crystal	symmetry	functional	result
Ni6ZnAl3	P2_1/m	r²SCAN	Drude plasma frequency 4.18 eV; √⟨v_F²⟩ 4.12 ×10⁵ m/s; interconnect figure of merit ρλ 12.2 ×10⁻¹⁶ Ω m²; min. plasma freq. 2.96 eV; Drude plasma energy (maximum over directions) 5.21 eV; ρλ product along the best axis 7.86 ×10⁻¹⁶ Ω m²
Mg3NbPd12	P4/mmm	r²SCAN	Drude plasma frequency 3.67 eV; √⟨v_F²⟩ 2.97 ×10⁵ m/s; interconnect figure of merit ρλ 13.5 ×10⁻¹⁶ Ω m²; min. plasma freq. 3.04 eV; Drude plasma energy (maximum over directions) 3.95 eV; ρλ product along the best axis 12.0 ×10⁻¹⁶ Ω m²
MgZrGa	I4/mmm	r²SCAN	Drude plasma frequency 3.98 eV; √⟨v_F²⟩ 5.74 ×10⁵ m/s; interconnect figure of merit ρλ 18.2 ×10⁻¹⁶ Ω m²; min. plasma freq. 2.36 eV; Drude plasma energy (maximum over directions) 4.58 eV; ρλ product along the best axis 13.8 ×10⁻¹⁶ Ω m²
Ba3Lu2TcO9	P-3m1	r²SCAN	Drude plasma frequency 0.26 eV; √⟨v_F²⟩ 0.72 ×10⁵ m/s; interconnect figure of merit ρλ 573 ×10⁻¹⁶ Ω m²; min. plasma freq. 0.19 eV; Drude plasma energy (maximum over directions) 0.29 eV; ρλ product along the best axis 473 ×10⁻¹⁶ Ω m²
Pd6PtIn	C2/m	r²SCAN	Drude plasma frequency 4.00 eV; √⟨v_F²⟩ 3.15 ×10⁵ m/s; interconnect figure of merit ρλ 11.4 ×10⁻¹⁶ Ω m²; min. plasma freq. 3.59 eV; Drude plasma energy (maximum over directions) 4.38 eV; ρλ product along the best axis 9.26 ×10⁻¹⁶ Ω m²
Mg3ZrNi4	P4/mmm	r²SCAN	Drude plasma frequency 3.72 eV; √⟨v_F²⟩ 4.27 ×10⁵ m/s; interconnect figure of merit ρλ 16.2 ×10⁻¹⁶ Ω m²; min. plasma freq. 2.39 eV; Drude plasma energy (maximum over directions) 4.23 eV; ρλ product along the best axis 12.8 ×10⁻¹⁶ Ω m²
NaV2Cl6	C2/m	r2SCAN+U	Drude plasma frequency 0.37 eV; √⟨v_F²⟩ 0.76 ×10⁵ m/s; interconnect figure of merit ρλ 290 ×10⁻¹⁶ Ω m²; min. plasma freq. 0.13 eV; Drude plasma energy (maximum over directions) 0.54 eV; ρλ product along the best axis 144 ×10⁻¹⁶ Ω m²
Ti2MnPt	Fm-3m	r²SCAN	Drude plasma frequency 5.03 eV; √⟨v_F²⟩ 3.81 ×10⁵ m/s; interconnect figure of merit ρλ 8.57 ×10⁻¹⁶ Ω m²; current spin polarization 42 %
Ti6ZnGa2	C2/m	r²SCAN	Drude plasma frequency 2.75 eV; √⟨v_F²⟩ 2.56 ×10⁵ m/s; interconnect figure of merit ρλ 17.9 ×10⁻¹⁶ Ω m²; min. plasma freq. 1.48 eV; Drude plasma energy (maximum over directions) 3.96 eV; ρλ product along the best axis 9.30 ×10⁻¹⁶ Ω m²
C14 ScFe2	P6_3/mmc	r²SCAN	Drude plasma frequency 2.86 eV; √⟨v_F²⟩ 2.49 ×10⁵ m/s; interconnect figure of merit ρλ 18.2 ×10⁻¹⁶ Ω m²; min. plasma freq. 2.63 eV; Drude plasma energy (maximum over directions) 2.96 eV; ρλ product along the best axis 17.5 ×10⁻¹⁶ Ω m²
Sc2Pt4AlGe	Amm2	r²SCAN	Drude plasma frequency 3.45 eV; √⟨v_F²⟩ 5.11 ×10⁵ m/s; interconnect figure of merit ρλ 23.0 ×10⁻¹⁶ Ω m²; min. plasma freq. 2.22 eV; Drude plasma energy (maximum over directions) 4.78 eV; ρλ product along the best axis 12.4 ×10⁻¹⁶ Ω m²
LaPtSnSi	P2_1/m	r²SCAN	Drude plasma frequency 4.17 eV; √⟨v_F²⟩ 6.58 ×10⁵ m/s; interconnect figure of merit ρλ 19.9 ×10⁻¹⁶ Ω m²; min. plasma freq. 3.09 eV; Drude plasma energy (maximum over directions) 4.64 eV; ρλ product along the best axis 16.0 ×10⁻¹⁶ Ω m²